First-principles data

Task: estimate the HSE06 result for a Si atom (bonded to 3 O at 1.64 to 1.66 Å and 1 Si at 2.59 Å; 1.9 Å from the defect's centre; 2.1 Å into the amorphous SiO2 from the interface at the Si face (0001) of 4H-SiC) at an O vacancy with added F (charge -1; 0.8 Å into the amorphous SiO2 from the interface at the Si face (0001) of 4H-SiC) in a stack of SiO₂ on the (0001) and (000-1) surfaces of 4H-SiC (remark: one small model of the interface; the passivant doesn't stay bonded at the defect).
Answer: IAO partial charge on Si in the ground state 1.39 e